First-principles data

Calculations on Ir diffusion by exchange with a vacancy in Mo₂C (molybdenum hemicarbide) (space group Pbcn, orthorhombic) (on the Mo site, paired with a V_Mo, axes a < c < b) with RPBE on r2SCAN geometries (remark: the same calculation in r2SCAN missed its lab check) yield an activation energy for diffusion with a frozen-in vacancy concentration of 2.20 eV.

With optB86b-vdW on r2SCAN geometries, we obtain for Sb migration by the vacancy mechanism in CoSi2 (space group Fm-3m) (on Si's site, paired with a vacancy of Si) (remark: the same calculation in r2SCAN missed its lab check; an upper bound) an activation energy for diffusion with a frozen-in vacancy concentration of 1.23 eV.

Calculations on Au migration by the vacancy mechanism in Nb2N (space group P-31m) (on Nb's site, paired with a vacancy of Nb) with RPBE on r2SCAN geometries (remark: the same calculation in r2SCAN missed its lab check) yield an activation energy for diffusion with a frozen-in vacancy concentration of 2.75 eV.

Calculations on Bi migration by the vacancy mechanism in ZrN (space group Fm-3m) (on N's site, paired with a vacancy of N) with r²SCAN (remark: this method missed its lab check) yield an activation energy for diffusion with a frozen-in vacancy concentration of 2.80 eV.

With optB86b-vdW on r2SCAN geometries, we obtain for Au migration by the vacancy mechanism in Mo3Si (space group Pm-3n) (on Mo's site, paired with a vacancy of Mo) (remark: the same calculation in r2SCAN missed its lab check; an upper bound) an activation energy for diffusion with a frozen-in vacancy concentration of 1.46 eV.

Calculations on Sb diffusion by exchange with a vacancy in NbN (niobium(III) nitride) (space group P6̄m2, hexagonal) (occupying the N lattice site, associated with a missing N atom) with PBEsol on r2SCAN geometries (remark: the same calculation in r2SCAN missed its lab check; a structure wasn't relaxed in its final electronic state) yield an activation energy for diffusion with a frozen-in vacancy concentration of 3.51 eV.

With r²SCAN, we obtain for Cr diffusion by exchange with a vacancy in TaB₂ (tantalum diboride) (space group P6/mmm, hexagonal) (occupying the Ta lattice site, associated with a missing Ta atom) (remark: this method missed its lab check; the ideal crystal is unstable in this method) an activation energy for diffusion with a frozen-in vacancy concentration of 5.50 eV.

Calculations on Bi migration by the vacancy mechanism in TiN (space group Fm-3m) (on N's site, paired with a vacancy of N) with r²SCAN (remark: this method missed its lab check) yield an activation energy for diffusion with a frozen-in vacancy concentration of 2.70 eV.

With r²SCAN, we obtain for Zr migration by the vacancy mechanism in WC (space group P-6m2) (on W's site, paired with a vacancy of W) (remark: this method missed its lab check; may not be converged with the cell's size) an activation energy for diffusion with a frozen-in vacancy concentration of 3.20 eV.

With optB86b-vdW on r2SCAN geometries, we obtain for Sn diffusion by exchange with a vacancy in ScAl (space group Pm3̄m, cubic) (occupying the Al lattice site, associated with a missing Al atom) (remark: the same calculation in r2SCAN missed its lab check; the whole cell distorts, so it may depend on the cell's size; an upper bound) an activation energy for diffusion with a frozen-in vacancy concentration of 2.28 eV.

Calculations on Bi migration by the vacancy mechanism in TaSi2 (space group P6222) (on Si's site, paired with a vacancy of Si) with RPBE on r2SCAN geometries (remark: the same calculation in r2SCAN missed its lab check) yield an activation energy for diffusion with a frozen-in vacancy concentration of 0.47 eV.

Calculations on Ge diffusion by exchange with a vacancy in Ti₅Si₃ (pentatitanium trisilicide) (space group P6₃/mcm, hexagonal) (initial configuration Ge on Ti site plus V(Ti), ground-state pair has Ge shifted to the Si site) with r²SCAN (remark: this method missed its lab check; an upper bound) yield an activation energy for diffusion with a frozen-in vacancy concentration of 2.11 eV.

With optB86b-vdW on r2SCAN geometries, we obtain for Zr diffusion by exchange with a vacancy in Ta₂AlC (space group P6₃/mmc, hexagonal) (initial configuration Zr on Al site plus V(Al), ground-state pair has Zr shifted to the Ta site) (remark: the same calculation in r2SCAN missed its lab check) an activation energy for diffusion with a frozen-in vacancy concentration of 1.05 eV.

Calculations on vanadium diffusion by exchange with a vacancy in NbB₂ (niobium diboride) (space group P6/mmm, hexagonal) (occupying the Nb lattice site, associated with a missing Nb atom) with optB86b-vdW on r2SCAN geometries (remark: the same calculation in r2SCAN missed its lab check) yield an activation energy for diffusion with a frozen-in vacancy concentration of 5.53 eV.

Calculations on Na diffusion by exchange with a vacancy in TaC (tantalum(IV) carbide) (space group Fm3̄m, cubic) (occupying the Ta lattice site, associated with a missing Ta atom) with r²SCAN (remark: this method missed its lab check) yield an activation energy for diffusion with a frozen-in vacancy concentration of 5.45 eV.

Calculations on Fe migration by the vacancy mechanism in MoP (space group P-6m2) (on Mo's site, paired with a vacancy of Mo) with PBEsol on r2SCAN geometries (remark: the same calculation in r2SCAN missed its lab check) yield an activation energy for diffusion with a frozen-in vacancy concentration of 3.85 eV.

With RPBE on r2SCAN geometries, we obtain for La diffusion by exchange with a vacancy in NiSi (nickel monosilicide) (space group Pnma, orthorhombic) (substitutional on the Si site, paired with a Si vacancy, b < a < c setting) (remark: the same calculation in r2SCAN missed its lab check; may not be converged with the cell's size; an upper bound) an activation energy for diffusion with a frozen-in vacancy concentration of -0.34 eV.

Calculations on Bi diffusion by exchange with a vacancy in Ti₂AlN (space group P6₃/mmc, hexagonal) (occupying the Al lattice site, associated with a missing Al atom) with PBEsol on r2SCAN geometries (remark: the same calculation in r2SCAN missed its lab check) yield an activation energy for diffusion with a frozen-in vacancy concentration of 0.32 eV.

With PBEsol on r2SCAN geometries, we obtain for Ca diffusion by exchange with a vacancy in Ni₂Al₃ (space group P3̄m1, trigonal) (occupying the Al lattice site, associated with a missing Al atom) (remark: the same calculation in r2SCAN missed its lab check) an activation energy for diffusion with a frozen-in vacancy concentration of 0.45 eV.

With optB86b-vdW on r2SCAN geometries, we obtain for Os migration by the vacancy mechanism in HfN (space group Fm-3m) (on Hf's site, paired with a vacancy of Hf) (remark: the same calculation in r2SCAN missed its lab check) an activation energy for diffusion with a frozen-in vacancy concentration of 2.60 eV.

With r²SCAN, we obtain for vanadium diffusion by exchange with a vacancy in Nb₄N₃ (space group I4/mmm, tetragonal) (occupying the Nb lattice site, associated with a missing Nb atom) (remark: this method missed its lab check) an activation energy for diffusion with a frozen-in vacancy concentration of 3.32 eV.

Calculations on Ta migration by the vacancy mechanism in IrAl (space group Pm-3m) (on Al's site, paired with a vacancy of Al) with optB86b-vdW on r2SCAN geometries (remark: the same calculation in r2SCAN missed its lab check; may not be converged with the cell's size) yield an activation energy for diffusion with a frozen-in vacancy concentration of 3.42 eV.

Calculations on Rh diffusion by exchange with a vacancy in TaN (tantalum(III) nitride) (space group P6̄2m, hexagonal) (occupying the Ta lattice site, associated with a missing Ta atom) with PBEsol on r2SCAN geometries (remark: the same calculation in r2SCAN missed its lab check; may not be converged with the cell's size) yield an activation energy for diffusion with a frozen-in vacancy concentration of 3.64 eV.

Calculations on Sn diffusion by exchange with a vacancy in NbC (columbium carbide) (space group Fm3̄m, cubic) (occupying the C lattice site, associated with a missing C atom) with optB86b-vdW on r2SCAN geometries (remark: the same calculation in r2SCAN missed its lab check) yield an activation energy for diffusion with a frozen-in vacancy concentration of 2.88 eV.

With PBEsol on r2SCAN geometries, we obtain for La diffusion by exchange with a vacancy in MoC (molybdenum monocarbide) (space group P6̄m2, hexagonal) (occupying the Mo lattice site, associated with a missing Mo atom) (remark: the same calculation in r2SCAN missed its lab check) an activation energy for diffusion with a frozen-in vacancy concentration of 1.77 eV.

Calculations on Nb diffusion by exchange with a vacancy in TiB₂ (titanium diboride) (space group P6/mmm, hexagonal) (occupying the Ti lattice site, associated with a missing Ti atom) with r²SCAN (remark: this method missed its lab check; may not be converged with the cell's size) yield an activation energy for diffusion with a frozen-in vacancy concentration of 7.07 eV.

Calculations on Pt diffusion by exchange with a vacancy in ZrC (zirconium(IV) carbide) (space group Fm3̄m, cubic) (occupying the C lattice site, associated with a missing C atom) with r²SCAN (remark: this method missed its lab check) yield an activation energy for diffusion with a frozen-in vacancy concentration of 3.29 eV.

With optB86b-vdW on r2SCAN geometries, we obtain for Ca diffusion by exchange with a vacancy in HfC (hafnium(IV) carbide) (space group Fm3̄m, cubic) (occupying the Hf lattice site, associated with a missing Hf atom) (remark: the same calculation in r2SCAN missed its lab check; an upper bound; a lower path may be missing) an activation energy for diffusion with a frozen-in vacancy concentration of 3.53 eV.

Calculations on Si diffusion by exchange with a vacancy in AuAl₂ (gold dialuminide) (space group Fm3̄m, cubic) (occupying the Al lattice site, associated with a missing Al atom) with RPBE on r2SCAN geometries (remark: the same calculation in r2SCAN missed its lab check) yield an activation energy for diffusion with a frozen-in vacancy concentration of 0.82 eV.

With optB86b-vdW on r2SCAN geometries, we obtain for Fe diffusion by exchange with a vacancy in RhAl (rhodium aluminide) (space group Pm3̄m, cubic) (occupying the Rh lattice site, associated with a missing Rh atom) (remark: the same calculation in r2SCAN missed its lab check; an upper bound) an activation energy for diffusion with a frozen-in vacancy concentration of 3.86 eV.

Calculations on Zn migration by the vacancy mechanism in NbAl3 (space group I4/mmm) (on Al's site, paired with a vacancy of Al) with r²SCAN (remark: this method missed its lab check) yield an activation energy for diffusion with a frozen-in vacancy concentration of 1.29 eV.

Calculations on Mn diffusion by exchange with a vacancy in TiSi₂ (titanium disilicide) (space group Cmcm, orthorhombic) (on the Ti site, paired with a V_Ti, axes a < c < b) with RPBE on r2SCAN geometries (remark: the same calculation in r2SCAN missed its lab check; an upper bound) yield an activation energy for diffusion with a frozen-in vacancy concentration of 4.14 eV.